First-principles data

ordered Hf0.5Zr0.5O2 (Pc), H interstitial adjacent to an Al atom occupying a Hf lattice site, polar o-phase, (001) planes stacked Hf/Zr/Hf/Zr, q = 0
functional: r2SCAN meta-GGA
net atomic charge from Bader analysis for one O atom 3.8 Å from the center of the defect: -1.35 e
net atomic charge from Bader analysis for one Zr atom 4.1 Å from the center of the defect: 2.67 e

wurtzite CoO(0001) with 5.7 bridging OH per nm² (a model of cobalt's native oxide), reaction Hf(OiPr)4 → Hf(OiPr)3* + OiPr* (Hf(OiPr)4 = tetraisopropoxohafnium), 1.40 nm² cell
functional: rev-vdW-DF2//r²SCAN+rVV10
remark: r2SCAN+rVV10 missed its lab check on barriers; the saddle may be that of another motion; this method nearly closes the oxide's gap
ΔE‡ relative to the separated reactants: -1.54 eV

free pair of neutral fluorine and scandium atoms, most stable electronic state found, E = 0 for the dissociated atoms
functional: scalar-relativistic ωB97M-V
remark: not checked against measurements
E_int at R = 0.4 Å: 865.6 eV
E_int at R = 0.45 Å: 642.4 eV
E_int at R = 0.5 Å: 472.9 eV
E_int at R = 0.6 Å: 254.1 eV
E_int at R = 0.7 Å: 140.3 eV
E_int at R = 0.8 Å: 80.68 eV

Mg occupying Si sites at a symmetric tilt boundary in C11b MoSi2 (boundary plane (112), tilt axis [1-10]), solute coverage 1.22 atoms/nm²
functional: r2SCAN meta-GGA
d_min(Mg-Si): 2.51 Å
d_min(Mg-Mo): 2.72 Å
Q_Bader of solute Mg: 1.59 e
GB expansion along the plane normal, referenced to the clean GB: 0.02 Å

zirconium monocarbide (Fm-3m), coherent twin on (111) whose composition plane is a cation layer
functional: LDA on r²SCAN geometries
remark: not checked against measurements
fault energy per unit area: 712 mJ/m²

an isolated pair of neutral Fe and Br atoms, lowest electronic state found, relative to the separate atoms
functional: scalar-relativistic Hartree-Fock
remark: not checked against measurements
E_int at R = 0.6 Å: 834.3 eV
E_int at R = 0.7 Å: 492.8 eV
E_int at R = 0.8 Å: 296.5 eV
E_int at R = 0.9 Å: 181.1 eV
E_int at R = 1 Å: 113.9 eV
E_int at R = 1.1 Å: 72.89 eV

Mo(NH3)(CO)5/β-Mo2N(001) (mixed Mo/N termination)
functional: rev-vdW-DF2
remark: this method missed its lab check
formation energy (reference states: Mo(s), CH4(g), H2O(g), NH3(g), H2(g)): 5.28 eV

partially Cl-substituted Si(110):H (one H per top Si atom, 2.4 H nm⁻² exchanged for Cl), 1.25 nm² surface cell
functional: r²SCAN+rVV10
number of broken back bonds per cell: 0.0